amorphous SiO2 with 4.1 × 10¹⁴ F atoms/cm², etch step (*O)SiF3 + CH3F(g) → *OCH3 + SiF4(g) (CH3F breaking the last Si-O back bond; once the site has reacted with 2 HF), at the Si that starts bonded to F at 1.56, F at 1.57, F at 1.57 and O at 1.60 Å, whose 1.60 Å bond breaks, 1.45 nm² cell
functional: transition-state theory on HSE06-D3(BJ)//r2SCAN+rVV10 with a ωB97M-V cluster correction
remark: r2SCAN+rVV10 missed its lab check on barriers; one patch of a glass that a learned potential made; one site of one small amorphous model; the surface is metastable, as it has a lower form
log10 of the elementary-step rate per free surface site in s⁻¹ from the gas at p = 1 Torr and T = 25 °C: -43.1
log10 of the elementary-step rate per free surface site in s⁻¹ from the gas at p = 1 Torr and T = 250 °C: -24.2
log10 of the elementary-step rate per free surface site in s⁻¹ from the gas at p = 1 Torr and T = 600 °C: -14.0
log10(k/s⁻¹) for barrier crossing from the adsorbed state at 25 °C: -38.3
log10(k/s⁻¹) for barrier crossing from the adsorbed state at 250 °C: -17.6
log10(k/s⁻¹) for barrier crossing from the adsorbed state at 600 °C: -6.5